DFT results

Ag4Bi4CaPb3 (Cm)
functional: DFT (PBEsol)
D(E) averaged from about 0.4 eV below to about 0.4 eV above EF: 0.284 states/eV per atom
ΔE_mix vs. P63mc CaAgBi and P63mc PbAgBi: 13.16 meV atom⁻¹

In5Sr (F-43m)
functional: r2SCAN meta-GGA
D(E) averaged from about 0.4 eV below to about 0.4 eV above EF: 0.522 states/eV per atom